* gas-phase reaction WBr6 + H2 → WHBr5 + HBr: transition-state theory on r2SCAN-D4//ωB97M-V (remark: not checked against measurements) log10 of the rate per molecule in s⁻¹ under 100 Pa of the co-reactant (200 °C) -7.5, log10 of the rate per molecule in s⁻¹ under 100 Pa of the co-reactant (300 °C) -5.4, log10 of the rate per molecule in s⁻¹ under 100 Pa of the co-reactant (400 °C) -4.0
* c-Si, substitutional ruthenium atom (RuSi): r2SCAN with HSE06 band edges (remark: a further charge may be stable) only stable charge 0.00 e
* the gas-phase dissociative ionization e⁻ + Ta(NtBu)(NEtMe)2 → Ta(NEtMe)2⁺ (rearranged) + NtBu + 2 e⁻: ωB97M-V//ωB97X-D3(BJ) (remark: not checked against measurements; a ground state's spin is unsure) thermochemical threshold energy at 0 K 11.38 eV
* cleavage of hydrogen from surface-bound CHCHCHCH, with CHCHCHC and H both staying adsorbed, on tetragonal MoSi₂(112) terminated by silicon: rev-vdW-DF2 (remark: this method missed its lab check) activation barrier from the adsorbed reactant 0.84 eV